Calculated properties

hydroxylated monoclinic HfO2(-111), with 2.3 terminal OH and 2.3 bridging OH per nm², Hf atom (in C11H13Hf; bonded to 11 C, and to O of the surface) of the adsorbed product of the step O-H* + HfCp2Me2 → O-Hf(C5H5)2Me* + CH4, coverage 0.76 per nm²
functional: r2SCAN+rVV10
remark: the product may have lower forms
minimum Hf–C bond length: 2.27 Å
longest Hf–C bond: 2.56 Å
interatomic distance of the Hf-O bond (adsorbate to substrate): 1.94 Å
height along the surface normal, measured from the adsorbate-free slab's topmost heavy atom: 1.8 Å